Calculated properties

With r2SCAN (VASP), we obtain for Be on In's site at the coherent twin boundary on (111) in InP (F-43m) (a rotation twin, charge -1) (remark: not checked against measurements; uncertain by about 0.005 eV from the potential step across the fault) a dopant segregation energy at the site closest to the fault plane, taken from the side of the polar fault with the lower dopant energy, negative values meaning segregation is favored of 0.039 eV and a minimum segregation energy over sites near the planar fault, for the side of the polar fault on which the defect has the lower energy, negative if bound to the fault of 0.002 eV. Calculations on Ga on Al's site at the intrinsic stacking fault on (111) in AlAs (F-43m) (charge 0) with HSE06 on r2SCAN geometries (remark: not checked against measurements) yield a ΔE_seg (site adjacent to the fault plane, nearest position, negative = segregation favored) of 0.008 eV and a minimum segregation energy among sites near the fault, negative if attractive of 0.001 eV. With HSE06 on r2SCAN geometries (VASP), we obtain for Na_i at the (0001) quadruple Shockley-type stacking fault (4,4) in hexagonal SiC (P6_3mc, hexagonal) (4H polytype, Zhdanov symbol read towards the Si-terminated face, charge state q = +1) (remark: not checked against measurements; uncertain by about 0.01 eV from the potential step across the fault) a ΔE_seg (most stable site in or adjacent to the polar fault vs. the side where the guest is lower in energy, < 0 if bound) of 0.126 eV. With RPBE on r2SCAN geometries, we obtain for Li on Ru's site at the coherent twin boundary on (10-12) in Ru (P63/mmc) (remark: not checked against measurements; the reference site may not be converged) a segregation energy E_seg at the fault-plane site with the smaller atomic volume, negative if segregation is favourable of -0.504 eV. With rev-vdW-DF2, we obtain for substitutional P at the Zr site 4.3 Å below the Si-terminated ZrSi2(021) surface (axes c < a < b, P relaxes off the site) (remark: this method missed its lab check on pure metals; reference state: metastable, as a structure with a displaced host atom lies lower) a ΔE_seg (this site minus the equivalent site at 4.6 Å depth) of 0.14 eV. Calculations on interstitial C at the coherent twin boundary on (111) in Ir (Fm-3m) with RPBE on r2SCAN geometries (remark: not checked against measurements) yield a minimum segregation energy over the fault sites (E_seg < 0 when bound) of 0.126 eV and a minimum segregation energy among sites near the fault, negative if attractive of 0.036 eV. With r²SCAN, we obtain for Re substituting for Cu at an extrinsic stacking fault (ESF) on (111) in cubic Cu (Fm-3m, cubic) (remark: not checked against measurements) a ΔE_seg (site adjacent to the fault plane, nearest position, negative = segregation favored) of 0.029 eV and a minimum segregation energy among sites near the fault, negative if attractive of 0.008 eV. With r2SCAN (VASP), we obtain for antimony replacing arsenic at the intrinsic stacking fault on the (111) plane in cubic GaAs (F-43m, cubic) (defect charge of 0) (remark: not checked against measurements) a ΔE_seg (site adjacent to the fault plane, nearest position, negative = segregation favored) of -0.027 eV.